{"compound": "tetragonal La2Pd4Ge3P", "space_group": "P-4m2", "method": "r²SCAN", "average atomic basin volume of lanthanum from Bader analysis [Å3]": 21.5, "average atomic basin volume of palladium from Bader analysis [Å3]": 19.5, "average atomic basin volume of germanium from Bader analysis [Å3]": 17.7, "average atomic basin volume of phosphorus from Bader analysis [Å3]": 18.0}
{"compound": "hexagonal Nb2V3Ge", "space_group": "P6_3/mmc", "method": "r²SCAN", "Drude plasma energy ħΩ_p [eV]": 3.39, "Fermi velocity vF (rms) [×10⁵ m/s]": 2.69, "ρλ [×10⁻¹⁶ Ω m²]": 12.6, "ħω_p,min [eV]": 3.16, "ħω_p (max) [eV]": 3.81, "product of resistivity and electron mean free path along the most favourable axis [×10⁻¹⁶ Ω m²]": 10.1}
{"compound": "monoclinic K2Tl2MnCl6", "space_group": "C2/m", "method": "r2SCAN+U+rVV10", "energy above the ground-state hull [meV per atom]": 53, "theoretical density [g/cc]": 3.76, "SOC-corrected formation energy [eV/atom]": -1.617}
{"compound": "monoclinic Ba2Sb2Se5", "space_group": "P2_1", "method": "HSE06", "computed minimum direct band gap [eV]": 1.68, "computed energy gap including spin-orbit interaction [eV]": 1.50, "computed direct band gap with SOC [eV]": 1.62}
{"compound": "monoclinic VNi4P16", "space_group": "C2/c", "method": "r²SCAN", "mean atomic volume [Å³/atom]": 14.3}
{"compound": "orthorhombic RhSe2 (rhodium diselenide)", "space_group": "Pnma", "method": "r²SCAN", "ρλ product along the least favorable axis [×10⁻¹⁶ Ω m²]": 199}
{"compound": "monoclinic LaPI", "space_group": "C2/m", "method": "HSE06", "computed minimum direct band gap [eV]": 1.60, "computed energy gap including spin-orbit interaction [eV]": 1.59, "computed direct band gap with SOC [eV]": 1.59}
{"compound": "LaPdSn2", "space_group": "Cmcm", "method": "r²SCAN", "imaginary part of the dielectric constant due to interband transitions at 3 eV": 14, "imaginary part of the dielectric constant due to interband transitions at 5 eV": 8.7}
{"compound": "monoclinic MgPtZn11", "space_group": "C2/m", "method": "r²SCAN", "Zn–Zn nearest-neighbor distance [Å]": 2.52, "nearest-neighbour bond length d(Pt–Zn) [Å]": 2.57, "nearest-neighbour bond length d(Mg–Zn) [Å]": 3.06}
{"compound": "orthorhombic NiPd3As2", "space_group": "Ibam", "method": "r²SCAN", "CIE L*": 75, "a* (CIELAB colour)": 1, "color parameter b*": 3, "CIE 1976 a,b chroma": 3}
{"compound": "orthorhombic Mg2CoRuP2", "space_group": "Ibam", "method": "r²SCAN", "P-site Vzz [×10²¹ V/m²]": -3.11, "EFG asymmetry parameter η at the P site": 0.09}
{"compound": "orthorhombic Y3MgRhIr2Zn2", "space_group": "Amm2", "method": "r²SCAN", "electronic density of states at the Fermi level N(EF) [per eV per atom]": 0.48}
{"compound": "monoclinic Zr2Ni3Zn9", "space_group": "C2/c", "method": "r²SCAN", "heat of formation [eV/atom]": -0.28}
{"compound": "MgCuIn2", "space_group": "Cmcm", "method": "r²SCAN", "magnitude of e²qQ/h at the Cu site [MHz]": 2.65, "highest pure quadrupole resonance frequency of copper [MHz]": 1.46, "In-site Vzz [×10²¹ V/m²]": 3.70, "EFG asymmetry parameter η at the In site": 0.62, "magnitude of e²qQ/h at the In site [MHz]": 69.0, "highest pure quadrupole resonance frequency of indium [MHz]": 11.1}
{"compound": "pirquitasite (silver zinc tin sulfide)", "space_group": "I-4", "method": "r²SCAN", "n(Sn 5p) per atom summed over filled states": 1.9, "n(S 3p) per atom summed over filled states": 4.9, "occupied S 3p band center relative to the valence band maximum [eV]": -3.07}
{"compound": "tetragonal InGa2Al", "space_group": "P4/mmm", "method": "r²SCAN", "In-site Vzz [×10²¹ V/m²]": 5.15, "EFG asymmetry parameter η at the In site": 0.00, "magnitude of e²qQ/h at the In site [MHz]": 96.1, "highest pure quadrupole resonance frequency of indium [MHz]": 16.0, "Ga-site Vzz [×10²¹ V/m²]": -0.47, "EFG asymmetry parameter η at the Ga site": 0.00}
{"compound": "tetragonal FePd6Au", "space_group": "P4/mmm", "method": "r²SCAN", "CIE L*": 86, "a* (CIELAB colour)": 0.00, "color parameter b*": 3, "CIE 1976 a,b chroma": 3}
{"compound": "Hf3Pt2AuZn3", "space_group": "P-62m", "method": "r²SCAN", "n(Hf 5d) per atom summed over filled states": 3.2, "centroid of the occupied Hf 5d PDOS (EF = 0) [eV]": -2.77, "n(Pt 5d) per atom summed over filled states": 8.9, "centroid of the occupied Pt 5d PDOS (EF = 0) [eV]": -4.25, "n(Au 5d) per atom summed over filled states": 9.6, "centroid of the occupied Au 5d PDOS (EF = 0) [eV]": -5.42}
{"compound": "monoclinic Pd(NH3)4Cl2·4NH3", "space_group": "P2_1/c", "method": "r2SCAN+rVV10", "n(Pd 4d) per atom summed over filled states": 8.7, "occupied Pd 4d band center relative to the valence band maximum [eV]": -1.00, "n(N 2p) per atom summed over filled states": 4.3, "occupied N 2p band center relative to the valence band maximum [eV]": -4.85, "n(H 1s) per atom summed over filled states": 0.5, "occupied H 1s band center relative to the valence band maximum [eV]": -6.27}
{"compound": "orthorhombic Pd5PtBi2", "space_group": "Pbam", "method": "r²SCAN", "imaginary part of the dielectric constant due to interband transitions at 0.5 eV": 40, "imaginary part of the dielectric constant due to interband transitions at 0.75 eV": 21, "imaginary part of the dielectric constant due to interband transitions at 1 eV": 21, "imaginary part of the dielectric constant due to interband transitions at 1.25 eV": 17, "imaginary part of the dielectric constant due to interband transitions at 1.5 eV": 19, "imaginary part of the dielectric constant due to interband transitions at 2 eV": 43}
{"compound": "hexagonal TaV2B6", "space_group": "P6/mmm", "method": "r²SCAN", "B–B nearest-neighbor distance [Å]": 1.70, "nearest-neighbour bond length d(V–B) [Å]": 2.34, "nearest-neighbour bond length d(Ta–B) [Å]": 2.36}
{"compound": "GaSnS3", "space_group": "P21", "method": "r2SCAN+rVV10", "absorption cross section per particle volume (C_abs/V) for a small sphere immersed in water, 400 to 700 nm [μm²/μm³]": 5.3, "absorption cross section per particle volume (C_abs/V) for a small sphere immersed in water, 700 to 1350 nm [μm²/μm³]": 4.2}
{"compound": "monoclinic C15H12BrNO", "space_group": "P2_1", "method": "r2SCAN+rVV10", "CBM effective mass [mₑ]": 14.00}
{"compound": "tetragonal SrYPt4Si4", "space_group": "P4mm", "method": "r²SCAN", "Bader partial charge averaged over Sr sites [e]": 1.39, "Bader partial charge averaged over Y sites [e]": 1.82, "Bader partial charge averaged over Pt sites [e]": -1.68, "Bader partial charge averaged over Si sites [e]": 0.87}